a free-standing (010) film of 12 cation layers cut from monoclinic (P21/c) ZrO2, bare
functional: r2SCAN+rVV10
remark: not checked against measurements
mean cation–O bond length for 2-coordinate O at the surface: 1.99 Å
mean Bader charge of 2-coordinate oxygen at the surface: -1.24 e
mean cation–O bond length for 4-coordinate O at the surface: 2.24 Å
mean Bader charge of 4-coordinate oxygen at the surface: -1.38 e

a free-standing (001) film of 6 cation layers cut from polar orthorhombic (Pca21) HfO2, polar axis c, at -3% biaxial strain, with 1 × (OH⁻ added on the positive face and H⁺ added on the negative face) per 25 Å² cell
functional: r2SCAN+rVV10
remark: not checked against measurements
mean bond length of oxygen with 2 cation neighbours on the positively polarised face: 1.98 Å
average Bader charge of 2-fold coordinated O on the positive polar surface: -1.28 e
mean bond length of oxygen with 4 cation neighbours on the positively polarised face: 2.17 Å
average Bader charge of 4-fold coordinated O on the positive polar surface: -1.34 e
d_avg(OH–cation) for 2-fold coordination at the positive polar surface: 2.19 Å
Bader charge averaged over OH species bonded to 2 cations at the surface with positive bound charge: -0.69 e

unsupported 5-cation-layer Hf₀.₅Zr₀.₅O₂ (111) slab cleaved from the monoclinic P21/c phase, Hf and Zr in alternate planes, at +1.5% biaxial strain, bare
functional: r2SCAN+rVV10
remark: not checked against measurements
mean cation–O bond length for 2-coordinate O at the surface: 2.00 Å
mean Bader charge of 2-coordinate oxygen at the surface: -1.26 e
mean cation–O bond length for 3-coordinate O at the surface: 2.16 Å
mean Bader charge of 3-coordinate oxygen at the surface: -1.33 e
mean cation–O bond length for 4-coordinate O at the surface: 2.22 Å
mean Bader charge of 4-coordinate oxygen at the surface: -1.35 e